{"formula": "substitutional Cu on the Rh site at the Σ3 (112)[1-10] symmetric tilt grain boundary of CsCl-type RhAl", "case": "Rh-site substitution at the site of greatest compression, GB area per solute 0.87 nm²", "xc": "r2SCAN meta-GGA", "remark": "not checked against measurements", "segregation energy relative to a substitutional site in bulk RhAl (negative = favorable segregation) [eV]": -0.09}
{"formula": "chlorine substituted for rhodium at the coincidence interface of RhAl(110) and oxygen-terminated alpha-quartz SiO₂(0001)", "case": "one solute per 1.25 nm² of interface, lattice-matched at 10:6 surface cells with a 0° twist, mismatch strain of 0.9% and -1.1% taken up by SiO₂", "xc": "DFT (PBEsol)", "remark": "not checked against measurements; an idealized interface, with no sites tried inside the SiO2; the partner has distorted; the solute relaxes over 1 Å off that site", "E_seg at the most stable segregation site, relative to a substitutional site in bulk RhAl (negative if bound) [eV]": -5.69}